First-principles data

Calculations on the NaCl-type YSb (001) surface (6.1 Å thick layer) with DFT-PBEsol (remark: doubtful) yield a density of states N(E) averaged over approximately EF ± 0.2 eV of 0.099 states/eV per atom.
Calculations on a (010) thin film of CoCuSi2 (ca. 11 Å thick, in the ordered crystal's own setting, outermost Cu sites occupied by Li) with rev-vdW-DF2 yield a density of states N(E) averaged over approximately EF ± 0.2 eV of 0.409 states/eV per atom.
With DFT-r2SCAN, we obtain for the B2 PdCu (110) surface (10.7 Å thick layer) (remark: doubtful) a density of states N(E) averaged over approximately EF ± 0.2 eV of 0.648 states/eV per atom.
Calculations on the (001) surface of CoNiAl2 in P21 (9.1 Å film) with DFT-PBEsol yield a density of states N(E) averaged over approximately EF ± 0.2 eV of 0.629 states/eV per atom.
With DFT-PBE, we obtain for Si2CGe in P3m1 a density of states N(E) averaged over approximately EF ± 0.2 eV of 0.186 states/eV per atom.
With DFT-r2SCAN, we obtain for ZrTiC2 in P4/mmm a density of states N(E) averaged over approximately EF ± 0.2 eV of 0.134 states/eV per atom.
Calculations on a (0001) thin film of Ag (t ≈ 7 Å, outermost Ag atoms replaced with Au) with WC yield a density of states N(E) averaged over approximately EF ± 0.2 eV of 0.304 states/eV per atom.
With DFT-PBE, we obtain for the RhCo (11-20) surface in R-3m (6.5 Å thick layer) a density of states N(E) averaged over approximately EF ± 0.2 eV of 1.455 states/eV per atom, a spin polarisation near the Fermi level of -22.96 % and a largest local spin magnetic moment μ_spin of 1.946 μB.
With DFT (LDA), we obtain for the (001) surface of Ru in Fm-3m (9.4 Å film) a density of states N(E) averaged over approximately EF ± 0.2 eV of 1.447 states/eV per atom.
Calculations on the (010) surface of Ti2SiGe in C2/m (9.1 Å film) with DFT-PBEsol yield a density of states N(E) averaged over approximately EF ± 0.2 eV of 0.899 states/eV per atom.
With r2SCAN+rVV10, we obtain for a 2D slab of NbWS4 in Cm (1-layer) a density of states N(E) averaged over approximately EF ± 0.2 eV of 0.434 states/eV per atom.
With DFT-PBE, we obtain for a (0001) thin film of Tc (≈9-Å-thick layer) a density of states N(E) averaged over approximately EF ± 0.2 eV of 0.727 states/eV per atom.